Computed values

GW (G0W0 from r2SCAN) predicts that trigonal LiScS2 (space group P3m1) has a calculated bandgap energy of 3.62 eV. r2SCAN+rVV10 predicts that trigonal ScHfIrPtSb2 (space group P3m1) has a compression modulus of 149 GPa. DFT-r2SCAN predicts that trigonal TaNbMoSi6 (space group P3112) has a cell volume per atom of 14.1 A^3/atom. r2SCAN+rVV10 gives orthorhombic Rb2BaGeTe4 (space group P212121) a cell volume per atom of 39.2 A^3/atom. r2SCAN, for the best-conducting or the mean polarisation gives orthorhombic CaAu (space group Cmcm) (remark: above a zero of ε1 at 2.37 eV that is too damped to count) a lowest plasmon energy (best-conducting or mean polarization) of 8.15 eV. DFT-r2SCAN predicts that tetragonal NaCuIn2Te4 (space group I-42m) has a magnetic moment of 0.00 μB/atom. r2SCAN+rVV10 gives orthorhombic Rb2As3 (space group Fmmm) a ΔEf of -0.54 eV/atom. Boltzmann equation in r2SCAN+U gives orthorhombic BaLu2MnO5 (space group Pnma) (temperature: 300) a r2SCAN+U average phonon linewidth-to-frequency ratio at 300 K of 3.0 % and a relative contribution of phonon coherences to the lattice thermal conductivity at 300 K (BTE, r2SCAN+U) of 14.38 %. a fit to the RPA's screening (on r2SCAN's bands) predicts that monoclinic CuCdBS3 (space group Cc) has a screening wavenumber of 1.29 Å⁻¹. r2SCAN+rVV10 gives tetragonal ScTe (space group P4/nmm) a compression modulus of 60 GPa. DFT-r2SCAN predicts that monoclinic Dy6ReO12 (space group P21/c) (remark: 4f moments left out; the magnetic order is undecided) has a maximum local magnetic moment of 0.39 μ_B, a magnetization of 0.05 T and a min(E_non-FM) − EFM of 0.0 meV per magnetic atom. DFT-r2SCAN gives the (112) surface of MnFe8Rh3 (space group Pmmm) a surface energy γ of 2.42 J m-2. rev-vdW-DF2 predicts that monoclinic CaPb2BiAuS5 (space group Cm) has a calculated density of 6.69 g/cm³ and an energy relative to the most stable decomposition products of 47 meV atom⁻¹. DFT-r2SCAN gives LiAgIn2Se4 (space group I-4) a cell volume per atom of 27.2 A^3/atom. DFT-r2SCAN predicts that the (101) surface of monoclinic Sm4TaN5 (space group C2/m) has a surface energy γ of 1.09 J m-2. DFT-HSE06 gives tetragonal B3As2P (space group I-4m2) a calculated minimum direct band gap of 1.72 eV, a bandgap calculated with spin–orbit coupling (SOC) of 1.66 eV, a calculated density of 4.58 g/cm³ and an energy relative to the most stable decomposition products of 30 meV atom⁻¹.